DFT results

Formula, Space group, System, observed, Theory, Remark, Result
SrCa2CuSi2O8, P-3m1, -, -, revTPSS, -, density of states within about 0.4 eV of the Fermi energy 0.180 states/eV per atom; degree of spin polarisation around E_F -99.76 %; maximum local spin moment 0.712 μB
Cs2AuH5, I4mm, -, -, HSE03, -, effective mass of electrons 0.78 m_0
AgAlO2, P63/mmc, -, -, PBEsol+D3(BJ), -, effective mass of electrons 0.50 m_0
CsBiS2, R3m, -, "CsBiS2 (β, CsSbS2 type, P21/c): band gap = 1.43 eV", HSE, -, theoretical electronic band gap 1.82 eV
Zn2SnAs3, Cm, Imm2 order, -, N12, -, density of states within about 0.4 eV of the Fermi energy 0.419 states/eV per atom
CaCu2Ga, R-3m, -, -, MACE-MPA-0 (machine-learned potential), without LO-TO splitting, highest optical phonon frequency at Γ 222 cm-1
MgAg2TeSe4, Imma, -, -, HSE, -, theoretical electronic band gap 0.00 eV
Zr4C2NO, Imma, -, -, HSE, doubtful: it includes the strain energy of another functional's geometry, E − E(Cmmm ordering) -19.54 meV per atom
MoCo2Al3, P4/mmm, -, -, GGA-PBEsol, -, minimum optical phonon frequency ω_min at the Γ point (imaginary modes negative) 121.5 cm-1
C8H8Br4, P21/c, at 1.5 GPa, -, rVV10, without LO-TO splitting, highest optical phonon frequency at Γ 3040 cm-1
C2H8N6NiS2, P21/c, at 2 GPa, -, HSE, -, theoretical smallest direct gap 3.285 eV
CsSrCO3F, P-6m2, -2% biaxial strain in the (11-20) plane, -, HSE, doubtful, direction-averaged hole mass m_h (harmonic mean) 2.151 m_0